1. thermal ALD of CuAl2 on Al/Cu-terminated θ-CuAl2(101) from Cu(dmap)2, then AlH(CH3)2, doses: 10 Pa for 2 s then 100 Pa for 10 s, with 5 s purges, dmap: 1-dimethylamino-2-propoxide: a mean-field microkinetic model on rev-vdW-DF2 (worse than guessing on published processes) (remark: this model missed its lab check; the precursor already loosens a ligand as it lands; the model has no sink for the precursor's carbon, so any that stays limits growth; saturation is unsure, as dense layers rebuild the surface; the cycles deposit an excess of the co-reactant's metal, off the film's composition, with solid Al2O3 favoured; the co-reactant alone keeps depositing its own metal) net Al gain per ALD cycle at a substrate temperature of 100 °C 420 atoms/nm², net Cu gain per ALD cycle at a substrate temperature of 100 °C 4.3 atoms/nm², net Al gain per ALD cycle at a substrate temperature of 300 °C 6400 atoms/nm², net Cu gain per ALD cycle at a substrate temperature of 300 °C 1.4 atoms/nm²
2. thermally activated (plasma-free) ALD of RuAl on RuAl(110) exposing both Al and Ru, half-cycles in the order RuO₄, Al(CH₃)₃, doses: 10 Pa for 2 s then 100 Pa for 10 s, with 5 s purges: a mean-field microkinetic model on optB88-vdW//rev-vdW-DF2 (worse than guessing on published processes) (remark: this model missed its lab check; saturation is unsure, as dense layers rebuild the surface; no growth of RuAl, with solid Al2O3 favoured; that may be false, as this functional puts deposition too far uphill) net Al gain per ALD cycle at a substrate temperature of 100 °C 0.00 atoms/nm², net Ru gain per ALD cycle at a substrate temperature of 100 °C 0.00 atoms/nm², net Al gain per ALD cycle at a substrate temperature of 200 °C 0.00 atoms/nm², net Ru gain per ALD cycle at a substrate temperature of 200 °C 0.00 atoms/nm², net Al gain per ALD cycle at a substrate temperature of 300 °C 0.00 atoms/nm², net Ru gain per ALD cycle at a substrate temperature of 300 °C 0.00 atoms/nm²